First-principles data

With revPBE+D3(BJ), we obtain for Al1 Na1 Si1 (P4/nmm) (remark: doubtful: it includes the strain energy of another functional's geometry) an enthalpy of formation of -0.1 eV/atom.

Calculations on ordered Hf0.5Zr0.5N (P4/nmm) with r2SCAN yield an enthalpy of formation of -1.9 eV/atom.